{"formula": "hexagonal Ni6GeSi2", "sg": "P-6", "case": "cell parameters taken from Pd6GeSi2", "xc": "BEEF-vdW", "calculated band-gap energy [eV]": 0.0}
{"formula": "trigonal Co2In3 intermetallic", "sg": "P-3m1", "xc": "PET-OMat-S (machine-learned potential)", "lowest optical-branch frequency at the BZ center (negative for an imaginary mode) [cm^-1]": 107.0}
{"formula": "tetragonal BaSrMoWO8", "sg": "I-4m2", "xc": "r2SCAN meta-GGA", "static dielectric constant": 7}
{"formula": "rhombohedral zirconium disulfide", "sg": "R-3m", "case": "biaxial ε∥ = +0.5%, (0001) plane", "xc": "GW (G₀W₀@r²SCAN)", "calculated band-gap energy [eV]": 1.9, "experimental value": "unstrained ZrS2 (P-3m1): band gap 1.82 eV"}
{"formula": "cubic In2MnCuF6 (indium manganese copper fluoride)", "sg": "Fm-3m", "xc": "OFR2", "density of states N(E) averaged over approximately EF ± 0.2 eV [states/eV per atom]": 0.201, "degree of spin polarisation around EF [%]": 100, "largest atomic spin magnetic moment [Bohr magnetons]": 4.224}
{"formula": "hexagonal FeGa2Al6 intermetallic", "sg": "P-62m", "xc": "r2SCAN meta-GGA", "remark": "without LO-TO splitting", "highest Γ-point phonon frequency [cm^-1]": 332}
{"formula": "InGa2AlAs4", "sg": "Amm2", "case": "-3% uniaxial strain along [100], other dimensions held", "xc": "HSE06 hybrid DFT", "calculated band-gap energy [eV]": 1.1}
{"formula": "Ga2TaAsO8", "sg": "Cmmm", "xc": "r2SCAN meta-GGA", "lowest optical-branch frequency at the BZ center (negative for an imaginary mode) [cm^-1]": -64.38, "average high-frequency dielectric constant": 4.556, "n∞ (orientational average)": 2.135}
{"formula": "trigonal Nb4V2CN", "sg": "P-3m1", "xc": "MACE-MPA-0 (machine-learned potential)", "remark": "without LO-TO splitting", "highest Γ-point phonon frequency [cm^-1]": 526}
{"formula": "ZnAlSiN3", "sg": "P21", "xc": "r²SCAN+rVV10", "mean atomic volume [Å3/atom]": 10}
{"formula": "rhombohedral Mo2Ti3Mn intermetallic", "sg": "R-3m", "xc": "AM05", "mean atomic volume [Å3/atom]": 15}
{"formula": "cubic Sr4Au4BiSb3 (strontium gold bismuth antimonide)", "sg": "P-43m", "xc": "r2SCAN meta-GGA", "density of states N(E) averaged over approximately EF ± 0.4 eV [states/eV per atom]": 0.089, "highest Gamma-point phonon wavenumber of the calculated cell [cm^-1]": 149.2, "enthalpy of mixing ΔH_mix from the F-43m end members SrAuBi and SrAuSb [meV atom⁻¹]": 1.477}
{"formula": "Ruddlesden-Popper Ba2ZrO4", "sg": "I4/mmm", "case": "under biaxial strain of -4.5% in the (001) plane, other dimensions fixed", "xc": "r2SCAN meta-GGA", "calculated band-gap energy [eV]": 3.8}
{"formula": "Pb2Si3C4Ge", "sg": "I-4m2", "xc": "HSE06 hybrid DFT", "remark": "without LO-TO splitting", "highest Γ-point phonon frequency [cm^-1]": 699}
{"formula": "Fe2SiGe", "sg": "P4/mmm", "xc": "PET-OMat-S (machine-learned potential)", "bulk elastic modulus [GPa]": 211}
{"formula": "monoclinic Sn2TiS5Se", "sg": "Cm", "xc": "rVV10", "remark": "without LO-TO splitting", "highest Γ-point phonon frequency [cm^-1]": 325}